DFT results

fluorite cadmium difluoride (space group Fm-3m) ((001) biaxial strain, ε = +1.6%) was studied in MS2 (remark: doubtful), where its directionally averaged hole effective mass (harmonic mean) equals 2.721 mₑ.
calcite CaCO3 (space group R-3c) (at 5 GPa) was studied in PBEsol, where its directionally averaged hole effective mass (harmonic mean) equals 2.329 mₑ.
In the lab, unstrained CdS (P63mc) shows a hole mass of 0.8 m_e (300 K). zinc blende cadmium monosulfide ((001) biaxial strain, ε = +2.4%) was studied in WC, where its directionally averaged hole effective mass (harmonic mean) equals 0.252 mₑ, its elastic strain energy equals 3.968 meV per atom and its average in-plane stress (σ_xx + σ_yy)/2 (tensile > 0) equals 1.082 GPa.
zinc blende aluminum monophosphide (space group F-43m) ((001) biaxial strain, ε = -1%) was studied in revPBE+D3, where its directionally averaged hole effective mass (harmonic mean) equals 0.348 mₑ, its elastic strain energy equals 1.660 meV per atom and its average in-plane stress (σ_xx + σ_yy)/2 (tensile > 0) equals -1.308 GPa.
Measurements on GaP (F-43m) at ambient pressure find a hole mass of 0.6 m_e (single value). Within r²SCAN, gallium monophosphide (GaP) (pressurized to 1 GPa) is found to have a directionally averaged hole effective mass (harmonic mean) of 0.227 mₑ.
CsYTe2 (space group R-3m) was studied in LDA, where its directionally averaged hole effective mass (harmonic mean) equals 0.303 mₑ, its Hill shear modulus equals 18.74 GPa, its Hill-averaged Young's modulus equals 47.25 GPa, its C11 equals 55.43 GPa and its C12 equals 16.03 GPa.
ordered CdS0.5Se0.5 (space group P-4m2) (+2% strain along [001], no Poisson relaxation) was studied in PBEsol, where its directionally averaged hole effective mass (harmonic mean) equals 0.188 mₑ, its elastic strain energy equals 1.786 meV per atom and its uniaxial stress (tension positive) equals 1.353 GPa.
Within vdW-DF-cx, antifluorite Li2Se (space group Fm-3m) (at 4 GPa) is found to have a directionally averaged hole effective mass (harmonic mean) of 0.561 mₑ.